Simulation summary

According to harmonic transition-state theory on rev-vdW-DF2, Rh(c-CCHCHCHCH)(CO)2* → Rh(CO)2* + c-CCHCHCHCH* on Rh(100) (remark: this method missed its lab check on barriers) has a 300 °C reverse rate constant per site at unit coverages, log10(k/s⁻¹) of 11.8.
At the harmonic transition-state theory on optB88-vdW//rev-vdW-DF2 level, *CH3OH → *CH3O + *H on Mo(110) predosed with oxygen to 10.7 atoms nm⁻² (1.12 nm² cell) (remark: the same calculation in rev-vdW-DF2 missed its lab check on clean surfaces' barriers; the layer rearranges into a lower form than its reference; the layer has a lower arrangement that the search missed) shows a 300 °C reverse rate constant per site at unit coverages, log10(k/s⁻¹) of -3.4.
According to harmonic transition-state theory on optB88-vdW//rev-vdW-DF2, the reaction Al(EtCp)Cl* → AlCl* + (EtCp)* on Al/Ru-terminated RuAl(110) (remark: the same calculation in rev-vdW-DF2 missed its lab check on barriers) has a 300 °C reverse rate constant per site at unit coverages, log10(k/s⁻¹) of 9.6.
At the harmonic transition-state theory on optB88-vdW//rev-vdW-DF2 level, SiH4(ads) → SiH3(ads) + H(ads) over Cl-precovered (8.2 per nm²) Ru/Si-terminated RuSi(110) of the CsCl type (0.97 nm² cell) (remark: the same calculation in rev-vdW-DF2 missed its lab check on clean surfaces' barriers; the surface itself rearranges; the layer rearranges into a lower form than its reference; the layer has a lower arrangement that the search missed; the layer rearranges into a higher form than its reference, and a lower one may exist; the search may have missed a lower arrangement of the layer) shows a 300 °C reverse rate constant per site at unit coverages, log10(k/s⁻¹) of 11.9.
According to harmonic transition-state theory on rev-vdW-DF2, the reaction Ti(N(CH3)2)3(Cp)* → Ti(N(CH3)2)2(Cp)* + N(CH3)2* on Si/Ti-terminated C54-TiSi2(131) (axes a < b < c) (remark: this method missed its lab check on barriers) has a 300 °C reverse rate constant per site at unit coverages, log10(k/s⁻¹) of -12.8 and a reactive sticking coefficient at 300 °C (log10) of 0.0.
According to harmonic transition-state theory on RPBE//rev-vdW-DF2, SiHI3* ⟶ SiI3* + H* on the Si-terminated ZrSi2(021) surface (c < a < b) (remark: the path may rise further; only an estimate, as no saddle converged) has a 300 °C reverse rate constant per site at unit coverages, log10(k/s⁻¹) of 1.5 and a reactive sticking coefficient at 300 °C (log10) of -10.3.
According to harmonic transition-state theory on r²SCAN+rVV10//rev-vdW-DF2, the transfer of one hydrogen atom from CoH(PF3)4* to the surface, leaving Co(PF3)4*, on P-modified CoSi(100) (Co/Si-terminated, 5.1 preadsorbed P/nm²) (1.56 nm² cell) (remark: the same calculation in rev-vdW-DF2 missed its lab check on clean surfaces' barriers; the surface itself rearranges; the slab's lower magnetic state isn't used) has a 300 °C reverse rate constant per site at unit coverages, log10(k/s⁻¹) of 8.6.
At the harmonic transition-state theory on r²SCAN+rVV10//rev-vdW-DF2 level, the reaction SiH3Cl* → SiH3* + Cl* on Si-terminated tetragonal MoSi2(112) precovered with 6.5 Br per nm² (1.24 nm² cell) (remark: the same calculation in rev-vdW-DF2 missed its lab check on clean surfaces' barriers; the surface itself rearranges; the layer rearranges into a higher form than its reference, and a lower one may exist; the layer has a lower arrangement that the search missed; the barrier may be too high, as the path starts above the reactants' lowest state) shows a 300 °C reverse rate constant per site at unit coverages, log10(k/s⁻¹) of -5.9.
According to harmonic transition-state theory on rev-vdW-DF2, the reaction Ni(cyclo[C(CHCH3)CHCHCHCH])(EtCp)* → Ni(EtCp)* + cyclo[C(CHCH3)CHCHCHCH]* on Al-terminated NiAl(100) (remark: this method missed its lab check on barriers) has a 300 °C reverse rate constant per site at unit coverages, log10(k/s⁻¹) of -0.3.
At the harmonic transition-state theory on RPBE//rev-vdW-DF2 level, [CH3][N]1[Si]2[N]([CH3])[C]12[CH3]* → cyclo[C(CH3)N(CH3)SiN(CH3)]* over Ru(10-11) (remark: further bonds break past the saddle) shows a decadic logarithm of the backward rate coefficient in s⁻¹ at 300 °C of 11.8.
According to harmonic transition-state theory on optB88-vdW//rev-vdW-DF2, the dissociation of adsorbed Si2H6 into adsorbed SiH3SiH2 and H on the Co-covered, Si-terminated CoSi2(111) surface (5.4 Co nm⁻²) (1.12 nm² cell) (remark: the same calculation in rev-vdW-DF2 missed its lab check on clean surfaces' barriers; no saddle was found on the path; may be too fast, as any rise to the separated fragments isn't counted; a reactant or product has no intact minimum) has a 300 °C reverse rate constant per site at unit coverages, log10(k/s⁻¹) of 9.8.
At the harmonic transition-state theory on rev-vdW-DF2 level, the reaction Si2H6* + Cl* → SiH3SiH2* + HCl* on Ni/Si-terminated NiSi(111) precovered with 6.9 Cl per nm² (1.16 nm² cell) (remark: this method missed its lab check on clean surfaces' barriers; the surface itself rearranges) shows a 300 °C reverse rate constant per site at unit coverages, log10(k/s⁻¹) of 3.3.
At the harmonic transition-state theory on RPBE//rev-vdW-DF2 level, the reaction CH3CH(CH3)OH* → CH3C(CH3)OH* + H* on Pt(111) (remark: further bonds break past the saddle) shows a 300 °C reverse rate constant per site at unit coverages, log10(k/s⁻¹) of 9.9 and a reactive sticking coefficient at 300 °C (log10) of -8.1.
According to harmonic transition-state theory on r²SCAN+rVV10//rev-vdW-DF2, CHC(O)CC(O)O* + O* → CC(O)CC(O)O* + OH* on Ir(100) (remark: the same calculation in rev-vdW-DF2 missed its lab check on barriers) has a 300 °C reverse rate constant per site at unit coverages, log10(k/s⁻¹) of 8.5.
At the harmonic transition-state theory on optB88-vdW//rev-vdW-DF2 level, the reaction Al(CH3)3I* + Cu* → Al(CH3)2I* + Cu(CH3)* on Al/Cu-terminated θ-CuAl2(101) (remark: the same calculation in rev-vdW-DF2 missed its lab check on barriers; an adsorbate has partly split; the saddle is only one stage's, and another may be higher; DFT didn't follow the whole path) shows a 300 °C reverse rate constant per site at unit coverages, log10(k/s⁻¹) of 6.0.
At the harmonic transition-state theory on optB88-vdW//rev-vdW-DF2 level, CH3CHCH2(ads) → CH2CHCH2(ads) + H(ads) on Si-terminated PtSi(011), axes b < a < c, at an Si precoverage of 15.8 nm⁻² (1.58 nm² cell) (remark: the same calculation in rev-vdW-DF2 missed its lab check on clean surfaces' barriers; the surface itself rearranges; the layer rearranges into a lower form than its reference; an adsorbed state may be short-lived; the barrier may be too high, as the path starts above the reactants' lowest state; the search may have missed a lower arrangement of the layer) shows a 300 °C reverse rate constant per site at unit coverages, log10(k/s⁻¹) of -1.4.